Computed values

MnCo₂CuInSi in No. 99; r2SCAN meta-GGA; density: 7.74 g/cm³; energy above competing phases: 54 meV/atom; cohesive energy: 4.23 eV/atom; states at Fermi level: 0.33 per eV per atom
In2Ge3Sb2 in Imm2; r²SCAN+rVV10; density: 5.59 g/cm³; energy above competing phases: 124 meV/atom; cohesive energy: 3.29 eV/atom; states at Fermi level: 0.03 per eV per atom
SnSiO₄ in No. 113; r²SCAN+rVV10; density: 5.98 g/cm³; energy above competing phases: 162 meV/atom; cohesive energy: 5.62 eV/atom
CuAuCrO₅ in No. 2; r²SCAN+U; density: 6.10 g/cm³; energy above competing phases: 48 meV/atom; states at Fermi level: 0.15 per eV per atom
tetragonal CoSe; r2SCAN meta-GGA; density: 5.92 g/cm³; energy above competing phases: 94 meV/atom; cohesive energy: 3.84 eV/atom; states at Fermi level: 0.78 per eV per atom [observed: CoSe (P63/mmc): cohesive energy = 721 kJ/mol (heats of formation); CoSe (phase not stated): density = 7.65 g/cm³ (hexagonal)]
CuTiTaO₅ in No. 4; r2SCAN meta-GGA; density: 5.63 g/cm³; energy above competing phases: 46 meV/atom; cohesive energy: 6.49 eV/atom
Ca₃In₂O₆ in No. 63, no spin; r2SCAN meta-GGA; density: 5.09 g/cm³; cohesive energy: 5.13 eV/atom
Mg₆MnV₂O₉ in No. 12; r²SCAN+U; density: 4.27 g/cm³; energy above competing phases: 26 meV/atom